tetragonal HfAl2Ge (I4/mmm), (101) facet, Al-terminated, with Hf beneath and, on the other side, Ge-terminated, with Al beneath / DFT (r2SCAN) / surface energy averaged over both terminations 1.49 J m-2 / half the trace of the mean surface stress tensor (tensile positive) 1.1 N/m